First-principles data

* Mg6PdO8 in Fm-3m, cubic: r2SCAN meta-GGA phonon free energy Fph(50 K) 74 meV atom⁻¹, phonon free energy Fph(100 K) 74 meV atom⁻¹, phonon free energy Fph(200 K) 69 meV atom⁻¹, phonon free energy Fph(298 K) 58 meV atom⁻¹, phonon free energy Fph(600 K) -11 meV atom⁻¹, phonon free energy Fph(1000 K) -158 meV atom⁻¹